Computed values

a-InGaZnO$_4$ with OH coverage of 6.9 nm⁻², surface O atom (bonded to Zn and Ga, and to Ti of the adsorbate; 0.5 Å below the adsorbate-free surface's top heavy atom) beside the adsorbed product of the step O-Ti(NMe2)3* + H2O → O-Ti(NMe2)2(OH)* + HNMe2 (earlier: Ti(NMe2)4 binds at O-H and loses NMe2 as HNMe2), adsorption density 0.86 nm⁻²
functional: r²SCAN+rVV10
remark: one small patch, and a learned potential made the glass; the surface is metastable, as it has a lower form; the product may have lower forms
d(O–Zn): 1.90 Å
d(O–Ga): 1.98 Å
oxygen–titanium bond distance to the adsorbate: 1.93 Å